Computed values

formula & symmetry & case & functional & result \\
\hline
SmCuAs2 (102) surface & No. 129 & - & r²SCAN & adsorption energy of intact NH3 (r²SCAN) -0.99 eV \\
ScO & Fm-3m & no spin & r²SCAN & calculated density 4.61 g cm⁻³; crystal binding energy relative to isolated atoms 6.55 eV atom⁻¹; N(EF) 0.453 per eV per atom \\
Zn2ScNbN4 & No. 6 & - & r²SCAN & calculated density 5.80 g cm⁻³; decomposition energy ΔEd (compound minus competing phases) 55 meV atom⁻¹; crystal binding energy relative to isolated atoms 5.03 eV atom⁻¹ \\
AcAl4 & No. 139 & - & r²SCAN & magnetic moment per atom 0.00 μB/atom \\